At the r²SCAN level, the bcc Mo(110) / 4 atomic planes of bcc Ta(110) / fcc Cu(111) junction (listed from the bottom up, matched at 7:7:9 surface cells, strained by up to 3.9%, each crystal's close-packed rows turned from the last one's by 0° then 6°) (remark: an idealized interface) shows an interplanar spacing across the interface between Ta and the upper Cu of 2.31 Å and a smallest Ta–Cu nearest-neighbor distance at the interface with the upper Cu of 2.69 Å. At the r2SCAN+rVV10 level, layered hexagonal AlN co-doped with 25 cat% Mg and 12.5 cat% Ta, held flat (ε_xx = ε_yy = -1% referred to the wurtzite phase's (0001) plane, one SQS realization, Al30Mg12Ta6N48) shows an ECN of Al of 3.6, an average bond length of Al of 1.831 Å, an ECN of Ta of 4.0, an average bond length of Ta of 1.938 Å, an ECN of Mg of 3.7 and an average bond length of Mg of 1.955 Å. At the r²SCAN level, a vacant O site adjacent to a C substitutional on O in monoclinic zirconium dioxide (0 charge state, on two oxygen sites, the first with 3 zirconium neighbors at 2.05–2.16 Å, the second with 4 at 2.15–2.27 Å) (remark: such values missed their lab check, which had only other elements) shows an initial-state Zr 3d core-level binding-energy shift relative to the perfect crystal (single atom 1.9 Å from the defect center, lower value of the 2 inequivalent sites at that distance) of -0.84 eV, an initial-state Zr 3d core-level binding energy shift relative to the pristine crystal for an atom 1.9 Å from the defect center (higher value of 2 inequivalent site types at that distance) of -0.71 eV, a Zr 3d E_B(defective) − E_B(pristine) in the initial-state picture for an atom 2.7 Å from the defect centre of -0.37 eV, a Zr 3d E_B(defective) − E_B(pristine) in the initial-state picture for an atom 3.2 Å from the defect centre of -0.26 eV, a Zr 3d E_B(defective) − E_B(pristine) in the initial-state picture for an atom 3.3 Å from the defect centre of 0.20 eV and a Zr 3d E_B(defective) − E_B(pristine) in the initial-state picture for an atom 5.0 Å from the defect centre of 0.23 eV. According to r²SCAN, a Pt atom (bonded to 12 Pt at 2.74 to 2.83 Å; 4.6 Å into the electrode from the electrode's outer plane) in a stack of a-ZrO2 with Pt(111) top and bottom electrodes (remark: one small model of the interface) has a Bader charge on Pt in the ground state of 0.02 e. According to harmonic transition-state theory on optB88-vdW//rev-vdW-DF2, the reaction Ir(EtCp)* → Ir(cyclo[C(CHCH3)CHCHCHCH])* + H* on Si-terminated IrSi(011) (axes b < a < c) (remark: the same calculation in rev-vdW-DF2 missed its lab check on barriers; the barrier may be too low, as DFT didn't follow the whole path) has a log10(k_1/s⁻¹), forward step, T = 200 °C of 5.7, a log10(k_1/s⁻¹), forward step, T = 300 °C of 6.9, a log10(k_1/s⁻¹), forward step, T = 400 °C of 7.8 and a base-10 logarithm of the per-site reverse rate constant in s⁻¹ at 300 °C and unit coverages of 4.6. According to binary-encounter-Bethe (BEB) theory on Hartree-Fock orbitals with an ωB97M-V threshold, gaseous c-C4H7F (name: fluorocyclobutane) (remark: not checked against measurements) has a total cross section for ionization by electron impact at 100 eV of 10.3 Å², a total cross section for ionization by electron impact at 200 eV of 8.53 Å², a total cross section for ionization by electron impact at 500 eV of 5.16 Å² and a total cross section for ionization by electron impact at 1000 eV of 3.16 Å². According to rev-vdW-DF2, CoCp(CO)2 adsorbed on Si-terminated CoSi2(111) precovered with 1.3 Co(Cp) per nm² (1.49 nm² of surface per periodic cell) (remark: this method missed its lab check on clean surfaces; an adsorbed state may be short-lived) has an adsorption energy, with more negative values meaning stronger binding of -1.21 eV and an E_ads − E_ads(clean surface), positive if weaker of 0.11 eV. According to r2SCAN+rVV10, the reaction SnH4(g) → SnH3* + H* (dissociative adsorption; SnH3 goes to the Si adatom and H to the Si rest atom) at an adatom and the nearest rest atom (bare Si and bare Si) on 2×2 adatom structure of clean Si(111) (cell cross-section 1.54 nm² parallel to the surface) (remark: not checked against measurements; other bonds change too; the product isn't quite the equation's) has an energy change on going from the separated reactants to the product of -1.22 eV. According to LAK on r2SCAN geometries, an In atom (bonded to 5 O at 2.03 to 2.29 Å) in In-Zn-O in the amorphous phase (In:Zn at. ratio 5:1) (quenched structure 2, no defects) (remark: such values missed their lab check, which had only other elements; a learned potential made the glass) has a ¹¹⁵In quadrupolar coupling constant C_Q of 287 MHz. At the r2SCAN-D4//ωB97X-D3(BJ) level, the reaction RuO2(OH)2(g) + e⁻ → RuO2(OH)(g) + OH⁺(g) + 2e⁻ (remark: not checked against measurements) shows a thermochemical threshold at 0 K of 16.01 eV. At the r2SCAN-D4//ωB97X-D3(BJ) level, the gas-phase dissociative electron attachment e⁻ + NOI → NO⁻ + I (remark: not checked against measurements) shows a thermochemical threshold at 0 K of 0.70 eV. At the r2SCAN+rVV10 level, a free-standing Hf0.5Zr0.5O2 slab (parent phase: tetragonal P42/nmc, orientation: (001), cation layers: 4) (cations ordered in alternating Hf and Zr planes, 2 H2O added to each face of the 26 Å² surface cell, Miller indices for a 3.6 × 3.6 × 5.2 Å cell) (remark: not checked against measurements; it may have no barrier to the lower form; sensitive to the arrangement of H; only metastable) shows a magnitude of the vacuum-level step across the film of 0.57 eV and an ionization potential change ΔI compared with the bare slab (bulk valence band top to vacuum level, both faces averaged) of -2.34 eV.